First-principles data

Ti2Al5Ge in P-4m2
functional: r²SCAN
ΔH_f: -0.42 eV per atom

LiGaAlSbO6 in Pna21
functional: r²SCAN
ΔH_f: -2.23 eV per atom

Li2Mg5Ga4Te12 in I-4
functional: r²SCAN
ΔH_f: -0.80 eV per atom

Cs3Be2AsS2 in C2/m
functional: HSE06+D3
ΔH_f: -0.97 eV per atom

Ca4N2Cl in R-3m
functional: r2SCAN+rVV10
ΔH_f: -1.48 eV per atom

NbZn2Ga in P4/mmm
functional: revTPSS
ΔH_f: -0.33 eV per atom

Cs4LiAg3Te2S2 in P2
functional: HSE06+D3
ΔH_f: -0.88 eV per atom

Ta7S2 in I4/mmm
functional: r2SCAN+rVV10
ΔH_f: -0.47 eV per atom